DFT results

Ge2SbPTe6 [Pm, #6]
functional: MS-B86bl
remark: doubtful: it includes the strain energy of another functional's geometry
ΔH_f: 0.03 eV/atom

MnPd4Cu3Ni [Fmm2]
functional: MACE-MPA-0 (machine-learned potential)
ΔH_f: -0.12 eV/atom

Ta2Se3 [P21/m]
functional: PET-OMat-S (machine-learned potential)
ΔH_f: -0.73 eV/atom

Sc6HfZrO12 [Pm]
functional: rev-vdW-DF2
remark: doubtful: it includes the strain energy of another functional's geometry
ΔH_f: -3.63 eV/atom

Hf3La4O12 [R-3, #148]
functional: HSE06
ΔH_f: -3.71 eV/atom

Pt5Co3Fe2 [P4/mmm, #123]
functional: HSE06
remark: doubtful: it includes the strain energy of another functional's geometry
ΔH_f: -0.45 eV/atom

Ni6CoFe [Cmcm, #63]
functional: PBEsol
ΔH_f: -0.03 eV/atom

Janus SnSSe [P3m1, #156], freestanding sheet, number of layers: 1
functional: PET-MAD-S 1.6 (machine-learned potential)
remark: doubtful: it includes the strain energy of another functional's geometry
ΔH_f: -0.43 eV/atom

LaNaSe2 [R-3m, #166]
functional: HSE06
ΔH_f: -1.96 eV/atom

AgCd3Sc8 [C2/m, #12]
functional: LDA
remark: doubtful: it includes the strain energy of another functional's geometry
ΔH_f: -0.16 eV/atom

Hg4CdZn2STe6 [Cm, #8]
functional: PET-MAD-S 1.6 (machine-learned potential)
ΔH_f: -0.37 eV/atom

Ni6RhW [I4/mmm, #139]
functional: r²SCAN
remark: doubtful: it includes the strain energy of another functional's geometry
ΔH_f: 0.00 eV/atom

TiZr2Te6 [C2/m, #12]
functional: PET-MAD-S 1.6 (machine-learned potential)
remark: doubtful: it includes the strain energy of another functional's geometry
ΔH_f: -0.98 eV/atom

6H-barium ruthenate
functional: SevenNet-0 (machine-learned potential)
ΔH_f: -1.80 eV/atom

In2Ag2GeO6 [C2/m, #12]
functional: revTPSS
remark: doubtful: it includes the strain energy of another functional's geometry
ΔH_f: -1.14 eV/atom

InGaAl8As4Sb6 [Pm]
functional: PBEsol+D3
remark: doubtful: it includes the strain energy of another functional's geometry
ΔH_f: -0.19 eV/atom